* perovskite-type SrCeO3, stress-free, space group Pnma, pseudocubic axes a ≤ b ≤ c: r²SCAN+rVV10 (remark: not checked against measurements) mean bond angle at the anions that join octahedra 144.9 degrees, largest deviation of a cell angle from 90° 1.6 degrees